YNbSi (I4/mmm), (001) surface plane, 15.5 Å film
functional: r²SCAN+SOC
electronic density of states near the Fermi level (within about 0.2 eV): 0.763 states/eV per atom

Sr4MoVO8 (Cmmm), neutral O-site vacancy (v(O)) (next to 1 V), 28-atom cell
functional: r²SCAN
electronic density of states near the Fermi level (within about 0.4 eV): 0.239 states/eV per atom
spin polarization near the Fermi level: 76.24 %
cell spin magnetic moment: 5.764 μ_B
largest atomic spin magnetic moment: 1.342 μ_B

Mn2CoAl (P4mm), (110) surface plane, 4.0 Å film
functional: BEEF-vdW
magnetic moment per atom: 2.01 μB per atom

Ca3MgIn (Cmcm), (001) surface plane, 10.9 Å film
functional: HSE12s
electronic density of states near the Fermi level (within about 0.2 eV): 0.551 states/eV per atom

MgCd2Zn3O6 (Pm), Cd-site Cu (CuCd) (site 1 of 2), 1 in 4
functional: LDA
remark: doubtful
cell spin magnetic moment: 0.000 μ_B
largest atomic spin magnetic moment: 0.000 μ_B

Mg3Hf3Zr (P63/m), neutral Hf-site vacancy (VHf), 28-atom cell, from the pure elements
functional: GGA-PBEsol
formation enthalpy: 1.85 eV

Ca6Sn2NS (Fm-3m), Sn-site Al (AlSn), 1 in 8
functional: GGA-PBEsol
electronic density of states near the Fermi level (within about 0.4 eV): 0.498 states/eV per atom

CaPdPtGe2 (I-4m2), (100) surface plane, 4.3 Å film
functional: r²SCAN
average nearest-neighbor distance: 2.518 Å
extent of the slab's atomic coordinates along the surface normal: 3.235 Å
shortest interatomic distance: 2.432 Å

RhSn2, slab model of the (101) surface, about 11 Å thick
functional: HSEsol
workfunction: 4.53 eV

Pd3Au8 (C2/m), Au-site Cd (CdAu) (site 3 of 4), 1 in 24
functional: GGA-PBEsol
ΔE_sub: -0.71 eV

BaH2O7Cl2 (C2/c), Cl-site Se (SeCl), 1 in 4
functional: r²SCAN
cell spin magnetic moment: 1 μ_B
largest atomic spin magnetic moment: 0.216 μ_B

ScCuGa2 (Cmcm), Cu-site Ag (AgCu), 1 in 8
functional: r²SCAN
ΔE_sub: 0.53 eV

Zn2SnSiN4 (I-4), Bi substituting for Sn, 1 in 5
functional: mBJ
cell spin magnetic moment: 1 μ_B
largest atomic spin magnetic moment: 0.192 μ_B

RbAlPH (P63mc), (11-20) surface, 7.9 Å film
functional: HSE03
VBM depth below vacuum: 3.85 eV

Ca2Ti2SO5 (Fmm2)
functional: HSE
formation energy: -3.00 eV atom⁻¹

Mg2MnCl6 (C2/m)
functional: HSE
remark: doubtful
electron effective mass: 1.52 m_0

rock-salt PbTe (Fm-3m)
functional: LDA
Voigt–Reuss–Hill shear modulus: 29.48 GPa
Young's modulus (Voigt–Reuss–Hill average): 73.93 GPa
elastic constant C11: 140.9 GPa
elastic constant C12: 4.67 GPa
elastic constant C44: 15.49 GPa
Hill-averaged Poisson ratio: 0.254
measured: shear modulus = 21.1 GPa (300 K, from measured sound speeds, ultrasonic pulse-echo), Young's modulus = 56 GPa (cubic, polycrystal, 293 K), C11 = 107.95 GPa (altaite, 298 K), C12 = 7.64 GPa (altaite, 298 K), C44 = 13.43 GPa (altaite, 298 K), Poisson's ratio = 0.27 (cubic, polycrystal, 293 K)

V2AlN (P63/mmc), (11-20) surface, 5.7 Å film
functional: r²SCAN+D3(BJ)
electronic density of states near the Fermi level (within about 0.2 eV): 0.847 states/eV per atom

CsHgFCl2 (P21/m), (010) surface plane, 11.2 Å film
functional: r²SCAN
computed bandgap energy: 3.05 eV

Ba2Au4ZnGa3 (C222), Ga-site Pb (PbGa) (4-fold site), 1 in 9
functional: vdW-DF-cx
remark: doubtful: it includes the strain energy of another functional's geometry
ΔE_sub: 0.48 eV

Cs2KMoBr3Cl3 (Fmm2)
functional: MACE-MPA-0+D3(BJ) (machine-learned potential)
remark: doubtful: the cell and its end members may not have kept one structure
ΔE_mix vs. Fm-3m Cs2KMoBr6 and Fm-3m Cs2KMoCl6: -0.400 meV atom⁻¹

GaAl4PAs4 (Cm)
functional: r²SCAN
formation energy: -0.61 eV atom⁻¹

CeNi2Al3 (P6/mmm), Ce-site Sr (SrCe), 1 in 6
functional: r²SCAN
lattice constant a: 5.282 Å
cell length c: 4.016 Å
avg. dopant–NN distance (18 neighbors): 3.266 Å
ΔV_atom/V_atom: 1.061 %

CaIr4Zn8 (I4/mmm)
functional: rMS-RPBEl
electronic density of states near the Fermi level (within about 0.4 eV): 0.415 states/eV per atom